Calculated properties

## NbLaSr₂O₆ in R-3, in the unit cell of Ba₂LaNbO₆
r2SCAN results
lowest zone-centre optic mode frequency (negative when imaginary): 62.29 cm^-1
mean clamped-ion dielectric constant: 4.240
zero-frequency electronic refractive index (directional average): 2.059
ne − no: 0.004

## FeLaBa₂O₆ in Fm-3m
SevenNet-0 (machine-learned potential) results
remark: not the ground state
lowest zone-centre optic mode frequency (negative when imaginary): 31.20 cm^-1

## PtCo in P4/nmm
PBEsol results
lowest zone-centre optic mode frequency (negative when imaginary): 89.96 cm^-1

## elemental manganese in R-3m
PBEsol results
lowest zone-centre optic mode frequency (negative when imaginary): 133.2 cm^-1

## CdGe₄Te₅ in I4/mmm
PET-OMat-S (machine-learned potential) results
lowest zone-centre optic mode frequency (negative when imaginary): -91.01 cm^-1

## CuO in P42/mmc, -2.4% uniaxial strain along [100], other dimensions held
LDA results
lowest zone-centre optic mode frequency (negative when imaginary): 176.8 cm^-1

## VAgMgO₄ in I-4
PET-OMat-S (machine-learned potential) results
lowest zone-centre optic mode frequency (negative when imaginary): 45.74 cm^-1
average lattice thermal conductivity at room temperature: 1.282 W m-1 K-1
300 K lattice thermal conductivity (LTC) transverse to the c axis: 1.314 W m-1 K-1
lattice thermal conductivity parallel to c (300 K): 1.218 W m-1 K-1
mean phonon thermal conductivity κph at room temperature, excluding phonon-isotope scattering: 1.284 W m-1 K-1

## MgTiPtZn in F-43m
PET-OMat-S (machine-learned potential) results
lowest zone-centre optic mode frequency (negative when imaginary): 97.57 cm^-1

## TiNb₂TaN₄ in P3m1
PET-MAD-S 1.6 (machine-learned potential) results
lowest zone-centre optic mode frequency (negative when imaginary): 111.4 cm^-1

## AlGa3N2Sb2 in P3m1
MACE-MPA-0 (machine-learned potential) results
lowest zone-centre optic mode frequency (negative when imaginary): 12.85 cm^-1

## InFe₂Sc in Fm-3m
PBEsol results
lowest zone-centre optic mode frequency (negative when imaginary): 90.33 cm^-1

## PdCs₂Br₃Cl in Amm2
PET-MAD-S 1.6+D3(BJ) (machine-learned potential) results
lowest zone-centre optic mode frequency (negative when imaginary): 53.01 cm^-1

## Cd₃MgSeTe₃ in R3m
GAM results
lowest zone-centre optic mode frequency (negative when imaginary): 23.88 cm^-1

## CuK₄RbO₂S in P4/mmm
HSE06 results
lowest zone-centre optic mode frequency (negative when imaginary): 51.19 cm^-1

## Cs₂SeSO₅ in P1
MACE-MPA-0 (machine-learned potential) results
lowest zone-centre optic mode frequency (negative when imaginary): 34.97 cm^-1

## LiZnSb in F-43m
PBEsol results
lowest zone-centre optic mode frequency (negative when imaginary): 153.6 cm^-1
average lattice thermal conductivity at room temperature: 4.954 W m-1 K-1
mean phonon thermal conductivity κph at room temperature, excluding phonon-isotope scattering: 5.030 W m-1 K-1